Pb3Se5Sn2 (I4/mmm) | HSE06 | theoretical band-gap energy: 0.20 eV
Cd6O8Ti (Fm-3m), at p = 6 GPa | LC-ωPBE | theoretical band-gap energy: 7.05 eV